Simulation summary

SnGe3Pb6 (I-4m2), -1.5% biaxial strain parallel to (001); PBEsol; density of states within about 0.2 eV of the Fermi level 0.184 states/eV per atom; energy relative to the unstrained cell 2.510 meV/atom; mean in-plane stress, positive in tension -0.666 GPa
Mn2CoN (P-6m2), on the lattice of Mn2IrN; r2SCAN+rVV10; density of states within about 0.2 eV of the Fermi level 0.591 states/eV per atom; mean Fermi velocity 2.038 10⁵ m/s; spin polarisation near the Fermi level -51.90 %; largest spin moment on one atom 2.816 μB
LaLuP2 (R-3m); r2SCAN; density of states within about 0.2 eV of the Fermi level 0.070 states/eV per atom
Sc3Cu4 (I4/mmm), +1.6% biaxial strain in (001), no Poisson relaxation; r2SCAN; density of states within about 0.2 eV of the Fermi level 0.516 states/eV per atom; spin polarisation near the Fermi level 29.33 %; largest spin moment on one atom 0.324 μB; energy relative to the unstrained cell 5.116 meV/atom; mean in-plane stress, positive in tension 3.050 GPa
Sr4Ag3Sn (Pmm2), +3% biaxial strain parallel to (001); PBEsol; density of states within about 0.2 eV of the Fermi level 0.716 states/eV per atom; mean in-plane stress, positive in tension 1.444 GPa
Nb2SiSTe (P3m1); r2SCAN+D3(BJ); density of states within about 0.2 eV of the Fermi level 0.326 states/eV per atom
SrMgNi4Sn2 (R-3m), on the lattice of SrMgPd4Sn2; r2SCAN (remark: doubtful: a control may not isolate what it is meant to, or may not be quite as described); density of states within about 0.2 eV of the Fermi level 0.617 states/eV per atom
Ta4IrMg3 (Pmmm), in the Ta4IrZn3 lattice; r2SCAN+rVV10; density of states within about 0.2 eV of the Fermi level 0.486 states/eV per atom